| Crystal | Symmetry | Case | Method | Result |
|---|---|---|---|---|
| Ca3C3S | Aem2 | - | BEEF-vdW | density 2.56 g/cm³ |
| SnBi2 | P-3m1 | - | r²SCAN+rVV10 | density 9.35 g/cm³; cohesive energy 2.78 eV/atom; states at Fermi level 0.515 per eV per atom |
| monoclinic BaCaNCl | P2_1/m, No. 11 | spin-paired calculation | r²SCAN+rVV10 | density 4.11 g/cm³; cohesive energy 4.37 eV/atom |
| monoclinic Ba(IO3)(NO3) | Cm, No. 8 | - | r²SCAN+rVV10 | density 4.20 g/cm³; cohesive energy 3.98 eV/atom |